According to r²SCAN, W (space group Im-3m, No. 229) (under [110] uniaxial tensile stress) has a bond length d of the most stretched W–W pair at a tensile strain of 0% of 2.743 angstrom, a bond length d of the most stretched W–W pair at a tensile strain of 1% of 2.759 angstrom, a bond length d of the most stretched W–W pair at a tensile strain of 2.5% of 2.784 angstrom, a bond length d of the most stretched W–W pair at a tensile strain of 5% of 2.826 angstrom, a bond length d of the most stretched W–W pair at a tensile strain of 7.5% of 2.869 angstrom and a bond length d of the most stretched W–W pair at a tensile strain of 10% of 2.912 angstrom.